DFT-r2SCAN run on LiBiMg7Sn3O16 (space group P1) finished: calculated density = 5.07 g cm⁻³, energy above the convex hull of competing phases = 10 meV per atom, cohesive energy E_c = 4.86 eV per atom